{"formula": "PdAuAg", "case": "(100) slab, ~9 Å thick, indexed on the ordered crystal's axes, outermost Ag replaced by Mg", "xc": "DFT (PBEsol)", "E_vac − EF [eV]": 4.57}